Computed values

barium nickel zinc fluoride (BaNiZnF6) (space group P312) by HSE06 (remark: without LO-TO splitting) => highest zone-center phonon frequency 443 cm⁻¹
yttrium nickel cadmium silicide (YNiCdSi2) (space group I-4m2), lattice parameters set to YNiZnSi2 values by PBEsol (remark: without LO-TO splitting) => highest zone-center phonon frequency 559 cm⁻¹